- GaV2O4 (space group I41md, No. 109): r2SCAN+U density ρ 5.33 g/cm³, energy above the convex hull of competing phases -48 meV/atom
- Zn2ZrS4 (space group P-31m, No. 162): r2SCAN+rVV10 density ρ 3.94 g/cm³, energy above the convex hull of competing phases 129 meV/atom, atomisation energy per atom 4.29 eV atom⁻¹